First-principles data

compound	method	result
Ti<sub>9</sub>Se<sub>2</sub> (010) on top of HfSi<sub>2</sub> (021)	r²SCAN+rVV10	work of separation per unit area 2.12 J/m2; shortest film–substrate distance 2.42 Å; work function of the film minus that of the substrate -0.831 eV
LaOBr (001) on top of PtAs<sub>2</sub> (100)	r²SCAN+rVV10	work of separation per unit area 0.643 J/m2; shortest film–substrate distance 2.73 Å; interface dipole potential step ΔV -0.390 eV
Fm-3m LiH(100) on P42/mnm TiO2(100), fit 3	r²SCAN+rVV10 with HSE06 band edges	hole barrier from the film into the substrate 1.67 eV; electron barrier from the substrate into the film 2.25 eV
Cmcm DyCl3(021) on P63/mmc WSe2(0001)	r²SCAN+rVV10	work of separation per unit area 0.138 J/m2; shortest film–substrate distance 3.31 Å; interface dipole potential step ΔV -0.0307 eV